Computed values

DFT-PBEsol predicts that SnZrHf₂Sr₄O₁₂ (P2/m, #10) (remark: doubtful) has a hole mass (harmonic mean over directions) of 2.198 m_e. LAK gives ordered AlAs₀.₅P₀.₅ (P-4m2, #115) an energy of mixing from AlAs and AlP in the F-43m structure of 10.23 meV/atom. PET-OMat-S (machine-learned potential) gives the (110) face of AlCoRuNb (P4mm, #99) (film 4.3 angstroms in thickness) a surface energy of 1.91 J/m2. rev-vdW-DF2 gives a sheet of In2TeSe (P63mc) (1 layer) (remark: doubtful) an electron affinity of 4.46 eV. PBE+D3(BJ) predicts that NbScN₂Br₂ (Pmm2, #25) (remark: doubtful) has a mean electron effective mass of 0.29 m_e. DFT-PBEsol gives Sc₆YN₇ (C2/m, #12) a formation energy of -2.03 eV/atom. DFT (LDA) predicts that the (110) face of CsCl-type RuSi (film 16.5 angstroms in thickness) has a work function of 5.24 eV. DFT-PBE predicts that Ga replacing Tl in TlZr₃ (Pm-3n, #223) (1 out of 8) has a density of states within about 0.4 eV of the Fermi level of 0.955 states/eV per atom.